DFT results

Compound & System & Method & Remark & Lasting energy change (of the relaxed slab and whatever left it, at rest, over the untouched slab and the free projectile) [eV] \\
\hline
clean Si(100) surface with the p(2×2) buckled-dimer reconstruction & one impact of a neutral 15 eV Ar atom, at normal incidence, aiming point 0.1 Å from the highest Si atom, line of incidence 0.10 Å from surface Si and 1.82 Å from Si at a depth of 1.4 Å, substrate at 0 K & DFT-r2SCAN & not checked against measurements; not converged with the k-mesh; one trajectory, not a mean & 1.17 \\
rearranged amorphous SiO$_2$ with F & one impact of a neutral 25 eV Xe atom, normal incidence, aimed 0.1 Å from the highest Si atom, on a line passing 0.89 Å from an F 0.8 Å above the top and 0.10 Å from an Si 0.4 Å below the top, slab at 0 K & PBEsol on r2SCAN geometries & not checked against measurements; one trajectory, not a mean; a learned potential made the glass & 4.80 \\